Computed values

Task: estimate the DFT-r2SCAN result for B6C [R-3m, no. 166].
Answer: density of states within about 0.4 eV of the Fermi energy 0.148 states/eV per atom

Task: estimate the SG4 result for the point defect Zr_Nb (8-fold site) in CrMo3Nb4 [P4/mmm, no. 123] (substitution level 1/16).
Answer: density of states within about 0.4 eV of the Fermi energy 0.877 states/eV per atom

Task: estimate the SOGGA result for Mn2FeS4 [Cm, no. 8].
Answer: density of states within about 0.4 eV of the Fermi energy 0.707 states/eV per atom and maximum local spin moment 3.390 Bohr magnetons

Q: What does r2SCAN+SOC give for MgAu14Al [P4/mmm]?
A: The density of states within about 0.4 eV of the Fermi energy is 0.313 states/eV per atom.

Task: estimate the DFT (LDA) result for SnSc5ZrMg [Amm2, no. 38].
Answer: density of states within about 0.4 eV of the Fermi energy 1.328 states/eV per atom and energy of mixing ΔE_mix (reference states: MgZr6Sn and MgSc6Sn, both in space group P-6m2) 12.84 meV per atom

Q: What does BEEF-vdW give for Ga2Cu2Ag [P4/mbm, no. 127]?
A: The density of states within about 0.4 eV of the Fermi energy is 0.214 states/eV per atom.

Q: What does DFT-r2SCAN give for the point defect Fe_Mn in Ga2ZnMn [P4/mmm, no. 123] (substitution level 1/8)?
A: The density of states within about 0.4 eV of the Fermi energy is 0.262 states/eV per atom, the spin polarization P close to the Fermi level is 10.32 %, the total magnetization of the cell is 0.385 Bohr magnetons and the maximum local spin moment is 3.376 Bohr magnetons.

Task: estimate the DFT-HSE06 result for the point defect Au_Ag in Al2Ag3La [P6/mmm, no. 191] (with 11.1% gold).
Answer: density of states within about 0.4 eV of the Fermi energy 0.442 states/eV per atom

Task: estimate the r2SCAN+rVV10 result for the point defect Cu_Ni in NiPdK2H6 [P-3m1, no. 164] (substitution level 1/6).
Answer: density of states within about 0.4 eV of the Fermi energy 0.102 states/eV per atom

Task: estimate the BEEF-vdW result for the point defect Va_Rh⁰ (14-fold site) in Al2CuRh3 [P4/mmm, no. 123] (24-atom simulation cell).
Answer: density of states within about 0.4 eV of the Fermi energy 0.498 states/eV per atom

Q: What does DFT-r2SCAN give for SnZrScC [P-3m1, no. 164]?
A: The density of states within about 0.4 eV of the Fermi energy is 0.371 states/eV per atom.

Q: What does BLYP give for a neutral O interstitial in AgIn2 [Fm-3m] (24-atom cell)?
A: The density of states within about 0.4 eV of the Fermi energy is 0.354 states/eV per atom.

Q: What does DFT-HSE06 give for Pt substituting for Co in V3Co [Pm-3n] (1 in 8)?
A: The density of states within about 0.4 eV of the Fermi energy is 0.625 states/eV per atom.

Q: What does MS1 give for Ru substituting for In in InTe [Fm-3m] (1 in 16)?
A: The density of states within about 0.4 eV of the Fermi energy is 0.396 states/eV per atom.

Q: What does BEEF-vdW give for the point defect Sc_Zr (next to 2 N and 2 Ru) in RuZr4N2 [Cmcm, no. 63] (substitution level 1/16)?
A: The density of states within about 0.4 eV of the Fermi energy is 0.519 states/eV per atom.

Q: What does MS-B86bl give for Al7Ag5 [Pm, no. 6]?
A: The density of states within about 0.4 eV of the Fermi energy is 0.286 states/eV per atom.

Task: estimate the DFT-PBEsol result for a neutral Y vacancy in Mg3Y3IrCuZn [P3] (27-atom cell).
Answer: density of states within about 0.4 eV of the Fermi energy 0.739 states/eV per atom

Q: What does r2SCAN+SOC give for the point defect La_Ti⁰ in Rh2Ti2La [I4/mmm, no. 139] (25-atom simulation cell)?
A: The density of states within about 0.4 eV of the Fermi energy is 0.856 states/eV per atom.

Task: estimate the DFT-HSE06 result for MoTi4HfN6 [C2/m, no. 12].
Answer: density of states within about 0.4 eV of the Fermi energy 0.297 states/eV per atom

Q: What does r2SCAN+SOC give for W substituting for Ta in TaNbCAs [P63mc] (1 in 8)?
A: The density of states within about 0.4 eV of the Fermi energy is 0.339 states/eV per atom.

Task: estimate the DFT-r2SCAN result for Ba2Ag3In6 [P-62m].
Answer: density of states within about 0.4 eV of the Fermi energy 0.455 states/eV per atom

Q: What does optB88-vdW give for Zr3HfSeTe7 [Pm, no. 6]?
A: The density of states within about 0.4 eV of the Fermi energy is 0.262 states/eV per atom.

Task: estimate the DFT-r2SCAN result for Al3Ga2N4P [R3m, no. 160].
Answer: density of states within about 0.4 eV of the Fermi energy 0.062 states/eV per atom

Task: estimate the optPBE-vdW result for Sb substituting for Ir in IrGe4 [P3121] (1 in 6).
Answer: density of states within about 0.4 eV of the Fermi energy 0.305 states/eV per atom

Q: What does GAM give for PuPt2 [Fd-3m]?
A: The density of states within about 0.4 eV of the Fermi energy is 2.355 states/eV per atom, the spin polarization P close to the Fermi level is 77.48 % and the maximum local spin moment is 5.482 Bohr magnetons.

Q: What does r2SCAN+SOC give for Ge substituting for Si in Sc4Si3 [I-43d] (1 in 12)?
A: The density of states within about 0.4 eV of the Fermi energy is 0.458 states/eV per atom.

Q: What does DFT-PBEsol give for the point defect Va_Zr⁰ in ZrY2N3 [I4/mmm, no. 139] (30-atom simulation cell)?
A: The density of states within about 0.4 eV of the Fermi energy is 0.109 states/eV per atom.

Task: estimate the DFT-r2SCAN result for Pd5Ti3 [P4/mmm, no. 123].
Answer: density of states within about 0.4 eV of the Fermi energy 0.698 states/eV per atom

Q: What does DFT-r2SCAN give for ZrFe6Ge4 [R-3m, no. 166] (remark: not the ground state)?
A: The density of states within about 0.4 eV of the Fermi energy is 0.474 states/eV per atom, the spin polarization P close to the Fermi level is -36.38 % and the maximum local spin moment is 2.801 Bohr magnetons.

Q: What does r2SCAN+SOC give for the point defect Ba_La (site 4 of 4) in AgAu3La4 [Pm, no. 6] (substitution level 1/16)?
A: The density of states within about 0.4 eV of the Fermi energy is 0.815 states/eV per atom.

Q: What does HSEsol give for the point defect S_Mo⁰ (next to 5 S and 1 Se) in Mo3TiS7Se [Pm, no. 6] (24-atom simulation cell)?
A: The density of states within about 0.4 eV of the Fermi energy is 0.237 states/eV per atom.

Task: estimate the vdW-DF2 result for Co2Mn4SiGe [P-4m2, no. 115].
Answer: density of states within about 0.4 eV of the Fermi energy 0.775 states/eV per atom, spin polarization P close to the Fermi level 65.59 % and maximum local spin moment 2.670 Bohr magnetons